Calculated properties

- BaBeAsH (space group P3m1): r2SCAN volume 18.5 Å³ per atom
- Zr3In2Zn (space group P4/mmm): LDA+SOC density of states within about 0.2 eV of the Fermi level 0.741 states/eV per atom
- barium calcium silicide Ba₃CaSi₈ (space group R32): r2SCAN volume 24.4 Å³ per atom
- Mo-Al-Ni compound Mo₃AlNi₂ (space group P3m1): r2SCAN energy of formation 0.15 eV per atom
- MgPd5 (space group Cmmm), +2.4% biaxial strain in the (001) plane: HISS theoretical band gap 0.00 eV
- Rh (space group P63/mmc): LDA+SOC mean Fermi velocity 4.258 10⁵ m/s
- Lu2Zr2Ag (space group I4/mmm), on the lattice of Sc2Zr2Ag: SevenNet-0 (machine-learned potential) lowest optical phonon at the zone centre (negative if imaginary) 56.47 cm⁻¹
- Cd₃HgSb₄As₄ (space group R3m), +4.5% equibiaxial strain in (0001): r2SCAN-L (remark: doubtful) energy relative to the unstrained cell 17.17 meV/atom
- Al₂B₃N₅ (space group I-4m2), -1% equibiaxial strain in (100): r2SCAN theoretical smallest direct gap 3.728 eV
- Nb-Pt-Cu compound NbPt₂Cu (space group Pmmm): PBEsol lowest optical phonon at the zone centre (negative if imaginary) 101.4 cm⁻¹
- indium bismuth phosphide In₄Bi₃P (space group P-43m): LDA volume 33.0 Å³ per atom
- Ta-W-Rh compound TaW₅Rh₂ (space group P-4m2): HSE03+SOC density of states within about 0.2 eV of the Fermi level 0.794 states/eV per atom
- delta-Pd2Al3 (space group P-3m1), +2% biaxial strain in the (11-20) plane, other dimensions held: EAM (force field) lowest optical phonon at the zone centre (negative if imaginary) 70.03 cm⁻¹
- titanium tantalum carbide Ti₂TaC₂ (space group C2/c): HSE06 density of states within about 0.2 eV of the Fermi level 0.318 states/eV per atom
- titanium zinc cobalt nitride Ti₄ZnCoN₂ (space group Amm2), +2.4% equibiaxial strain in (010): HISS theoretical band gap 0.00 eV
- Pb₂Ge₃C (space group Cm), at 6 GPa: r2SCAN longest distance from Ge to its first shell of neighbours 2.672 Å, change in volume -7.756 %
- titanium palladium germanide TiPdGe (space group P-62m), +1% [11-20] uniaxial strain, lateral dimensions fixed: r2SCAN (remark: without LO-TO splitting) top optical phonon 255 cm⁻¹
- Cd₇S₂Se₃Te₂ (space group R3m): r2SCAN mean electron mass 0.10 electron masses
- calcium ruthenium phosphide CaRuP (space group P4/nmm): r2SCAN (remark: doubtful: the cell's symmetry or starting geometry may have kept it from a lower structure) density of states within about 0.4 eV of the Fermi level 0.541 states/eV per atom, highest zone-centre vibration of the computed cell 354.1 cm⁻¹
- yttrium hafnium nitride Y₃HfN₄ (space group Cmmm): r2SCAN volume 13.7 Å³ per atom
- lithium ruthenium fluoride LiRuF₆ (space group P312), (11-20) in-plane biaxial strain of +3%, no out-of-plane cell relaxation: HSE06 (remark: without LO-TO splitting) top optical phonon 667 cm⁻¹
- Ca-Pt-Au compound Ca₂Pt₃Au (space group R-3m): PET-OMat-S (machine-learned potential) volume 19.7 Å³ per atom
- W-Fe-Ni compound WFe₂Ni (space group P4/mmm), at 5 GPa: r2SCAN net moment 0.50 μB per atom
- CaMgZnWO₆ (space group R3): r2SCAN energy of formation -2.54 eV per atom
- RbHS (space group Cmcm), (001) in-plane biaxial strain of +2%, no out-of-plane cell relaxation: LDA energy relative to the unstrained cell 1.789 meV/atom, mean in-plane stress, positive in tension 0.684 GPa
- indium gallium zinc oxide InGaZnO₄ (space group R3m), at 2.5 GPa: r2SCAN+D3(BJ)-ATM volume 11.4 Å³ per atom
- magnesium zinc oxide MgZnO₂ (space group P3m1), under uniaxial strain of +3% in the [0001] direction: PBEsol energy relative to the unstrained cell 3.606 meV/atom, uniaxial stress, positive in tension 3.770 GPa
- Ni-Cu-Pb compound Ni₂CuPb (space group I4/mmm): MS2 (remark: doubtful: it includes the strain energy of another functional's geometry) energy of formation 0.14 eV per atom
- HfZrO4 (space group P-4m2): HSE06+BSE binding energy of the lowest direct exciton 0.441 eV, energy of the lowest bright exciton 5.628 eV, refractive index at 589 nm with excitons 2.311
- strontium copper oxide SrCu₂O₂ (space group I4₁/amd), under uniaxial strain of +2% in the [001] direction: HSE06 theoretical smallest direct gap 3.161 eV [lab value: unstrained SrCu2O2 (tetragonal, I41/amd): band gap = 3.3 eV (direct)]
- vanadium niobium tantalum carbide VNb₂TaC₄ (space group Pmm2): HSE06 energy of formation -0.63 eV per atom
- Ba-Sr-Zn compound BaSr₂Zn (space group I4/mmm): PBEsol longitudinal speed of sound in a polycrystal 2.883 km/s, transverse speed of sound in a polycrystal 1.738 km/s, elastic Debye temperature 165.7 K